Calculated properties

Q: What does r2SCAN give for BaCa2Br6 (space group P-31m)?
A: The V/N is 37.0 Å³ per atom.

Task: estimate the AM05 result for Co substituting for Si (site 3 of 4) in SiGe (space group R3) (1 in 24) (remark: doubtful: it includes the strain energy of another functional's geometry).
Answer: energy of substitution 1.50 eV

Task: estimate the BEEF-vdW result for Au substituting for Nb (site 1 of 2) in BiNbO4 (space group P-1) (1 in 4) (remark: doubtful: it includes the strain energy of another functional's geometry).
Answer: energy of substitution 11.15 eV

Task: estimate the r2SCAN result for neutral H(i) in CsCl2 (space group I4/mmm) (Cl-rich environment, 30 atoms per supercell).
Answer: defect formation enthalpy ΔH_f 2.26 eV

Q: What does PET-OMat-S (machine-learned potential) give for neutral P(i) in Al6PAsSb4 (space group P1) (relative to the pure elements, supercell of 48 atoms)?
A: The defect formation enthalpy ΔH_f is 1.71 eV.

Task: estimate the PBEsol result for neutral V(H) (site 1 of 3) in KH3O2 (space group P2_1/c) (simulation box of 24 atoms).
Answer: calculated energy of the lowest unoccupied state relative to the highest occupied state 1.226 eV

Task: estimate the r2SCAN+rVV10 result for neutral V(Ru) (next to 8 Al, 1 Co and 5 Ru) in NbRu3Co2Al4 (space group P4mm) (relative to the pure elements, supercell of 40 atoms) (remark: doubtful).
Answer: defect formation enthalpy ΔH_f 1.75 eV

Task: estimate the MS1 result for a vanadium atom occupying a hafnium lattice site in Hf2CSn (space group R-3m) (1 of 14 replaced).
Answer: density of states within about 0.4 eV of the Fermi energy 0.489 states/eV per atom

Task: estimate the PBEsol result for Ag2SnTiS4 (space group Pmn21) (remark: doubtful).
Answer: electron effective mass 0.97 m₀

Q: What does r2SCAN+SOC give for a (11-20)-oriented BaLaZn2Si2 surface (space group P-3m1) (t_film = 8.5 Å)?
A: The surface formation energy is 1.08 J/m².

Task: estimate the r2SCAN result for Si(P) in a sheet of YPSe4 (1 of 6 replaced) (remark: doubtful).
Answer: electron work function 6.39 eV

Task: estimate the HSE06 result for Pb substituting for In (5-fold site) in SrMgIn3 (space group I-4m2) (1 in 15).
Answer: density of states within about 0.4 eV of the Fermi energy 0.251 states/eV per atom

Q: What does r2SCAN give for neutral Pd(Ti) in Sr2TiPd3As4 (space group P-4m2) (simulation box of 40 atoms)?
A: The average displacement of first-nearest-neighbor atoms away from the defect site is 0.116 angstrom and the maximum atomic displacement in the host lattice is 0.152 angstrom.

Task: estimate the PBEsol result for a (100) surface slab of AgAl (≈9-Å-thick layer, film plane {110} in the underlying cubic frame).
Answer: electron work function 4.16 eV

Task: estimate the HSE06 result for a (100)-oriented Mg4ScSe5 surface (space group I4/mmm) (t_film = 5.8 Å) (remark: doubtful: it includes the strain energy of another functional's geometry).
Answer: surface formation energy 0.85 J/m²

Task: estimate the PET-OMat-S (machine-learned potential) result for a neutral Sb-on-Rh antisite in VRhSb (space group F-43m) (24-atom cell, from the pure elements).
Answer: defect formation enthalpy ΔH_f 5.15 eV

Q: What does r2SCAN+rVV10 give for Fe substituting for Co in FrCoF3 (space group P63/mmc) (1 in 6)?
A: The M_tot per cell is 19 Bohr magnetons.

Q: What does r2SCAN give for neutral Cu(Ge) (site 1 of 3) in Ca2Cu3AlGe4 (space group P-4m2) (simulation box of 30 atoms) (remark: doubtful: the result may have an error that comes from the set-up or the analysis)?
A: The average displacement of first-nearest-neighbor atoms away from the defect site is 0.035 angstrom.

Task: estimate the HSE06 result for Nb(Sn) in AgInSnTe4 (space group I-4) (1 of 5 replaced) (remark: doubtful: it includes the strain energy of another functional's geometry).
Answer: energy of substitution 0.49 eV

Task: estimate the MS1 result for a neutral U-on-Zn antisite in UNi4Zn (space group F-43m) (24-atom cell, from the pure elements) (remark: doubtful: it includes the strain energy of another functional's geometry).
Answer: defect formation enthalpy ΔH_f 0.68 eV

Task: estimate the r2SCAN+D3(BJ) result for a neutral Sr vacancy in SrIn2N2 (space group P63/mmc) (40-atom cell, from the pure elements) (remark: doubtful).
Answer: defect formation enthalpy ΔH_f 5.32 eV

Task: estimate the r2SCAN+rVV10 result for neutral V(O) (next to 1 Cd, 3 Mg and 2 Zn) in ordered Mg0.5Cd0.25Zn0.25O (space group P4/mmm) (simulation box of 32 atoms).
Answer: calculated largest eigenvalue gap in the neighborhood of the Fermi level 1.664 eV and calculated energy of the lowest unoccupied state relative to the highest occupied state 1.664 eV

Task: estimate the HSE06 result for CaO.
Answer: calculated largest eigenvalue gap in the neighborhood of the Fermi level 5.318 eV and calculated energy of the lowest unoccupied state relative to the highest occupied state 5.318 eV
In the lab, CaO (Fm-3m) shows a band gap of 7.0 eV.

Q: What does r2SCAN+SOC give for a (100)-oriented BaPdGe3 surface (space group I4mm) (t_film = 4.5 Å)?
A: The surface formation energy is 0.74 J/m².

Task: estimate the HSE06 result for a 2D sheet of NbS2Br2.
Answer: E_vac − E_CBM 3.65 eV

Task: estimate the HSE06 result for a (100)-oriented Sr2Ag2In surface (space group C2/c) (t_film = 10.2 Å).
Answer: density of states within about 0.2 eV of the Fermi energy 0.491 states/eV per atom

Q: What does GAM give for Ag(Fe) in FeCo8Ni (space group Pm) (1 of 4 replaced)?
A: The density of states within about 0.4 eV of the Fermi energy is 0.966 states/eV per atom, the spin polarization around the Fermi energy is -73.36 %, the M_tot per cell is 66.35 Bohr magnetons and the largest local spin magnetic moment μ_spin is 2.741 Bohr magnetons.

Task: estimate the r2SCAN result for V5Mn6Si (space group Cmmm) (remark: doubtful).
Answer: formation energy from the elements -0.30 eV/atom

Q: What does HSE12s give for S(Sb) (next to 4 Ga) in ordered Ga0.6Al0.4P0.6Sb0.4 (space group R3m) (1 of 8 replaced)?
A: The density of states within about 0.4 eV of the Fermi energy is 0.144 states/eV per atom.

Task: estimate the HSE12s result for K4InBr2Cl3 (space group C2/m) (remark: doubtful: it includes the strain energy of another functional's geometry).
Answer: K4InBr5–K4InCl5 mixing energy (I4/m endmembers as reference) 5.938 meV/atom

Q: What does LDA give for Zn(Al) (site 2 of 2) in Hf4Nb2Al3C3 (space group C2/c) (1 of 6 replaced)?
A: The density of states within about 0.4 eV of the Fermi energy is 0.384 states/eV per atom.

Task: estimate the r2SCAN+D3(BJ)-ATM result for KAt (space group Fm-3m).
Answer: V/N 46.9 Å³ per atom